| compound | space group | system | functional | remark | result |
|---|---|---|---|---|---|
| monoclinic HfO2 | P21/c | Mg on Hf's site next to interstitial Cu, in its lowest form at each charge | r²SCAN | not checked against measurements | relaxation volume (charge 0) 5.0 Å³ |
| amorphous SiO2 with 4.1 OH per nm² | - | tricarbonyl(trimethylenemethane)ruthenium adsorbed on a full inhibitor layer of HCOOH (bound by HCOOH + OH* → CHO2* + H2O; 4.1 per nm²), less one molecule per cell,, 1.45 nm² cell, gas at 10 Pa | transition-state theory on ωB97M-V//r2SCAN+rVV10 | not checked against measurements; one patch of a glass that a learned potential made; the slab has a lower form; with estimated vibrations | log10 of the equilibrium fractional coverage by the intact molecule, ignoring reactions (250 °C) -8.4 |
| Mg-V co-doped wurtzite AlN with 4.17% Mg and 2.08% V on the cation sites | - | zero stress, one Al45Mg2VN48 SQS supercell, coherent switching path through the planar layered-hexagonal structure | HSE06 on r2SCAN+rVV10 geometries | - | theoretical band gap (at the transition state) 1.69 eV |
| monoclinic InGaZnO4 | P2/m, no. 10 | H(i)–Mg(Zn), Ga and Zn ordered in rows, charge +1, C1 symmetry, local vibrational mode: the highest of 3, mainly a stretch of O-H | HSE06 at r2SCAN's lattice | - | harmonic wavenumber 3726 cm-1 |
| the reaction Mo(CH2CHCH2)Cp(CO)2* + O* → Mo(CH2CHCH2)Cp(CO)* + CO2* on Mo(321) | - | - | r2SCAN+rVV10//rev-vdW-DF2 | this method puts whole depositions too far uphill | reaction energy (each species adsorbed separately) 0.38 eV |
| one Rh atom on a free-standing 1H-MoTe2 sheet with an O impurity on one Te site of the upper surface | - | - | rev-vdW-DF2 on r2SCAN+rVV10 geometries | not checked against measurements | barrier to pass through the sheet from its deepest site 1.11 eV |
| clean Ru(0001) surface | - | C atom (bonded to 2 H and 2 C; one of 2 alike) of intact adsorbed tricarbonyl(1,3-cyclohexadiene)ruthenium, adsorbate coverage of 0.99 per nm² | r2SCAN ΔSCF on r2SCAN+rVV10 geometries | its lab check passed, but had no case like this; at best metastable, as a reacted form is lower; a charge-transfer final state, so the main line may lie higher | core-level C 1s binding energy (from the Fermi level, calibrated to one measured line) 284.68 eV |
| gas-phase dissociative electron attachment e⁻ + B(allyl)Me2 → BMe2 + allyl⁻ | - | - | CCSD(T)//ωB97X-D3(BJ) | not checked against measurements | thermochemical threshold energy at 0 K 3.28 eV |
| Si(111), with one H on each top Si atom | - | etch step (*Si)SiH(OH)2 + H(g) → *Si• + SiH2(OH)2(g) (H• breaking the last Si-Si back bond), 1.15 nm² cell | RPBE//r2SCAN+rVV10 | not checked against measurements | reaction energy (from the separated reactants to the separated products) -1.42 eV; reaction energy (from the separated reactants to the adsorbed products, before desorption) -1.28 eV; desorption energy of the gaseous product -0.14 eV |
| tetragonal (P42/nmc) ZrO2 with La on 6.25% of the cation sites and compensating vacancies on 1.56% of the O sites | - | clamped to the polar phase's (111) plane at -3% biaxial strain, in its own lowest orientation, one quasi-random Zr30La2O63 cell | HSE06 on r2SCAN+rVV10 geometries | not checked against measurements; the tetragonal cell is distorted, and is tetragonal only on average | theoretical band gap (counting any defect levels) 5.46 eV |
| cleavage of the YF2–F bond in gas-phase YF3 | - | - | CCSD(T)//ωB97X-D3(BJ) | not checked against measurements | bond dissociation energy at 0 K 6.70 eV |
| a-Si3N4 slab terminated by NH2 (4.3 nm⁻²) and NH (4.3 nm⁻²) | - | reaction Mo(CO)6 → Mo(CO)5* + CO at a full inhibitor layer of butanoic acid (bound by nPrCOOH + NH2* → C4H7O2* + NH3; 4.3 per nm²), less one molecule per cell,, slab cell with a surface area of 1.16 nm² | ωB97M-V//r2SCAN+rVV10 | not checked against measurements; an unconfirmed saddle; its edge-sharing tetrahedra may be unusually reactive; one patch of a glass that a learned potential made; the slab has a lower form | transition-state energy (relative to the separated reactants) 0.97 eV; activation barrier (from the adsorbed state) 1.66 eV; shift of the transition-state energy by the inhibitor (inhibited less uninhibited surface, each at its best site) 0.40 eV |
| surface reaction RhCl(CO)2* + B* ⟶ Rh(CO)2* + BCl* on the Rh(211) slab | - | - | harmonic transition-state theory on r2SCAN+rVV10//rev-vdW-DF2 | the same calculation in rev-vdW-DF2 missed its lab check on barriers; a lower path, on which other bonds change too, may exist; the barrier may be too low, as DFT didn't follow the whole path; the slab's lower magnetic state isn't used | log10 of the forward rate constant in s⁻¹ (200 °C, per site at unit coverages) -2.7; log10 of the forward rate constant in s⁻¹ (300 °C, per site at unit coverages) 0.0; log10 of the forward rate constant in s⁻¹ (400 °C, per site at unit coverages) 1.9; log10 of the backward rate constant in s⁻¹ (300 °C, per site at unit coverages) 1.7 |
| amorphous Al2O3 with 7.2 OH/nm² | - | Mo(CO)6 adsorbed on a full inhibitor layer of CF3COOH (bound by CF3COOH + OH* → C2O2F3* + H2O; 3.6 per nm²), slab cell with a surface area of 1.11 nm² | rev-vdW-DF2//r2SCAN+rVV10 | not checked against measurements; one patch of a glass that a learned potential made; the slab has a lower form | molecular adsorption energy (negative if bound) -0.46 eV |
| N2H4 on a free-standing WSe2 monolayer | - | molecular adsorption, coverage 0.66 nm⁻² | r2SCAN+rVV10 | not checked against measurements | adsorption energy (negative if bound) -0.27 eV |